r2SCAN run on Sc2Rh4Ga3 (space group C2/m) finished: Bader volume averaged over Sc sites = 9.6 Å3, Bader volume averaged over Rh sites = 18.8 Å3, Bader volume averaged over Ga sites = 13.9 Å3
r2SCAN run on Sr2Al2Si3 (space group C2/m) finished: N(EF) = 0.36 per eV per atom
r2SCAN run on SrCa2In2Ge (space group Cmcm) finished: cell volume per atom = 30 Å³ per atom
r2SCAN run on SrAg4Sb2 (space group R-3m) finished: shear modulus μ = 13.1 GPa, Young's modulus = 36.4 GPa, Poisson's ratio = 0.39, ρ = 7.68 g/cc, bulk modulus = 55.9 GPa, universal anisotropy index A^U = 25
r2SCAN run on Ba2Ga3Sn (space group Pmm2) finished: worst-axis ρ0λ = 38.3 ×10⁻¹⁶ Ω m²
r2SCAN+rVV10 run on CdSn2S2Br2 (space group C2/m) finished: electron m* (∥ b) = 0.41 m0, electron effective mass along a direction 6° from [100] = 0.48 m0, electron effective mass in a direction tilted 6 degrees from the perpendicular to the ab plane = 0.67 m0
r2SCAN run on Sc2Fe3Ga4 (space group Fmmm) finished: computed Eg = 0.0 eV
r2SCAN run on Y2Pd3Sn5 (space group Cmc21) finished: avg. Bader charge (Y) = 1.66 e, avg. Bader charge (Pd) = -1.05 e, avg. Bader charge (Sn) = -0.04 e
r2SCAN run on ThTl (space group Pbcm) finished: density of states at the Fermi level with spin-orbit coupling = 0.79 per eV per atom
r2SCAN run on VPd3 (space group P63/mmc) finished: magnetic moment per atom = 0.0 μB/atom
r2SCAN+U run on Mg6MnCrO8 (space group P4/mmm) finished: manganese electric field gradient (Vzz) = 0.95 ×10²¹ V/m², quadrupole asymmetry parameter for manganese = 0.00, Mn quadrupolar coupling magnitude = 7.57 MHz, Mn NQR frequency ν_NQR (highest line) = 2.27 MHz, chromium electric field gradient (Vzz) = 4.80 ×10²¹ V/m², quadrupole asymmetry parameter for chromium = 0.00
r2SCAN run on GaSn (space group Cmcm) finished: optical reflectivity R at 450 nm = 86 %, optical reflectivity R at 550 nm = 86 %, optical reflectivity R at 633 nm = 83 %, optical reflectivity R at 650 nm = 84 %
r2SCAN run on CaLa2Zn2 (space group P4/mbm) finished: Bader volume averaged over Ca sites = 20.8 Å3, Bader volume averaged over La sites = 29.7 Å3, Bader volume averaged over Zn sites = 33.3 Å3
r2SCAN+rVV10 run on BaSrPd (space group C2/m) finished: partial DOS of Ba 5d states at EF per eV and Ba atom = 0.42, partial DOS of Sr 4d states at EF per eV and Sr atom = 0.30, partial DOS of Pd 4d states at EF per eV and Pd atom = 0.027
r2SCAN+U shifted to the HSE06 gap run on Ca3Fe2Zr2SiO12 (space group I41/acd) finished: static refractive index n(0) = 1.92, ε_inf = 3.68, index of refraction at 589 nm = 1.96, long-wavelength birefringence = 0.007, birefringence Δn at 589 nm = 0.010, Abbe number Vd = 31
r2SCAN run on Ba3CaAl8 (space group R3m) finished: optical absorption per unit volume of a small spherical particle in water between 400 and 700 nm = 16 μm²/μm³, optical absorption per unit volume of a small spherical particle in water between 700 and 1350 nm = 4.8 μm²/μm³
r2SCAN+rVV10 run on C20H16FeN6O10 (space group P-1) finished: magnetic moment per atom = 0.1 μB/atom
r2SCAN run on Fe6Ni5Ir (space group Cmmm), 193Ir Mössbauer resonance finished: Ir isomer shift relative to Ir metal = 0.83 mm/s
r2SCAN+rVV10 run on SrLa3Bi4 (space group P2/c) finished: formation enthalpy = -1.2 eV atom⁻¹
r2SCAN run on KNaAl2H8 (space group R-3m) finished: Bader volume averaged over K sites = 22.1 Å3, Bader volume averaged over Na sites = 9.7 Å3, Bader volume averaged over Al sites = 6.0 Å3, Bader volume averaged over H sites = 14.9 Å3
r2SCAN+SOC run on Sb3AsTe6 (space group P21/m) finished: Eg (r2SCAN+SOC) = 0.13 eV
HSE06 run on Na3Ca2PaO6 (space group C2/m) finished: computed Eg = 5.5 eV
r2SCAN run on SrZrO2S (space group P4mm) finished: average electron effective mass = 0.55 m0
r2SCAN run on Sr4Mg3Ag2 (space group C2/m) finished: elastic modulus c46 = -4.2 GPa